Calculated properties

## Ga-III (space group I4/mmm), (110) surface, 14.0 Å film
r2SCAN+rVV10 results
surface energy: 0.76 J/m2
measured: Ga (Cmce): mean surface energy 0.77 J/m² (293 K)

## Hf2MoPd(110) surface (space group P4/mmm), film 7.0 angstroms in thickness
HISS results
remark: doubtful: it includes the strain energy of another functional's geometry
surface energy: 2.30 J/m2

## AlMg2NaSe4(100) surface (space group I-42m), film 15.7 angstroms in thickness
r2SCAN+rVV10 results
remark: doubtful: it includes the strain energy of another functional's geometry
surface energy: 0.76 J/m2

## Co3Mn(100) surface (space group I4/mmm), film 8.6 angstroms in thickness
PBEsol results
remark: doubtful
surface energy: 3.28 J/m2

## Au3CuIn(001) surface (space group P21/c), film 12.5 angstroms in thickness
PET-MAD-S 1.6 (machine-learned potential) results
surface energy: 0.87 J/m2

## Bi2Ca3HNa(100) surface (space group Immm), film 6.9 angstroms in thickness
PBEsol results
surface energy: 0.91 J/m2

## MgScPd4Sn2 (space group R-3m), (11-20) surface, 11.4 Å film
r2SCAN+SOC results
remark: doubtful: it includes the strain energy of another functional's geometry
surface energy: 1.08 J/m2

## Au3TiZn2(110) surface (space group P4/mmm), film 8.6 angstroms in thickness
HSE06 results
remark: doubtful: it includes the strain energy of another functional's geometry
surface energy: 1.11 J/m2

## ScNbO4 (space group C2/m), (110) surface, 3.7 Å film
PBEsol results
surface energy: 0.62 J/m2

## CaZrP (space group P4/nmm), (100) surface, 10.2 Å film
PBEsol results
surface energy: 1.31 J/m2

## Ir8Mo(100) surface (space group I4/mmm), film 8.1 angstroms in thickness
PBEsol results
surface energy: 3.41 J/m2

## NiPt2W(100) surface (space group I4/mmm), film 7.6 angstroms in thickness
PBEsol results
surface energy: 2.80 J/m2

## GaInLaY(110) surface (space group P4mm), film 13.0 angstroms in thickness
LDA results
remark: doubtful: it includes the strain energy of another functional's geometry
surface energy: 1.10 J/m2

## Ag5Au6Cu(001) surface (space group Immm), film 18.2 angstroms in thickness
HSE12s results
remark: doubtful: it includes the strain energy of another functional's geometry
surface energy: 0.87 J/m2

## orthorhombic GdO3Ti(100) surface, film 11.2 angstroms in thickness
r²SCAN results
remark: doubtful: it includes the strain energy of another functional's geometry
surface energy: 1.25 J/m2

## Nb5VW4(101) surface (space group P4/mmm), film 12.5 angstroms in thickness
PBEsol results
surface energy: 3.43 J/m2

## Sc3Ni2Ga (space group P4/mmm), (110) surface, 11.2 Å film
r²SCAN results
surface energy: 1.40 J/m2

## KNaCu2Te2 (space group P-3m1), (11-20) surface, 4.4 Å film
HISS results
remark: doubtful: it includes the strain energy of another functional's geometry
surface energy: 0.39 J/m2

## IrSbP (space group P21/c), (010) surface, 9.3 Å film
SevenNet-0 (machine-learned potential) results
surface energy: 0.67 J/m2

## AgAl4Co2(11-20) surface (space group R3m), film 5.6 angstroms in thickness
WC results
remark: doubtful: it includes the strain energy of another functional's geometry
surface energy: 1.60 J/m2

## AsCuMg(11-20) surface (space group P3m1), film 8.2 angstroms in thickness
LDA results
remark: doubtful: it includes the strain energy of another functional's geometry
surface energy: 0.68 J/m2

## BiTeY2(11-20) surface (space group R-3m), film 4.4 angstroms in thickness
HSE06 results
remark: doubtful: it includes the strain energy of another functional's geometry
surface energy: 0.76 J/m2

## TiPt3Si6 (space group P3m1), (11-20) surface, 7.6 Å film
PBEsol results
surface energy: 1.44 J/m2

## Tl2SeCl2Br4 (space group I4/m), (101) surface, 17.4 Å film
LDA results
remark: doubtful: it includes the strain energy of another functional's geometry
surface energy: 0.14 J/m2